According to rigid-ion Morse (force field), orthorhombic Sr3CaO4 (Cmmm) has a bulk elastic modulus of 84 GPa.